Computed values

When a surface Ni atom (bonded to 9 Ni, and to Cl of the adsorbate; level with the adsorbate-free surface's top heavy atom; one of 3 alike) beside the adsorbed product of the step MoO2Cl2 → MoO2Cl* + Cl* on bare Ni(111) (coverage 1.20 per nm²) is calculated with PBEsol ΔSCF on r²SCAN+rVV10 geometries (remark: its lab check passed, but had no case like this; its calibration, in a metal, may not carry over; the product may have lower forms; about the mean of a spin-split line), the binding energy of the Ni 2p3/2 photoemission line (zero at the Fermi level, calibrated using one measured line) is 851.86 eV.
We ran r²SCAN ΔSCF on r²SCAN+rVV10 geometries on a surface Ni atom (bonded to 4 Si, and to Ti of the adsorbate; 0.1 Å below the adsorbate-free surface's top heavy atom) beside intact adsorbed Ti(OMe)4 on clean NiSi(010) surface (indexed in Pnma with b as the shortest axis) (adsorbed at a surface density of 0.89 × 10¹⁴ per cm²) (remark: its lab check passed, but had no case like this; the thin slab distorts; the surface is metastable, as it has a lower form; partly dissociated, with a bond stretched by over 18%; its calibration, in a metal, may not carry over) and found that its binding energy of the Ni 2p3/2 photoemission line (zero at the Fermi level, calibrated using one measured line) is 853.49 eV.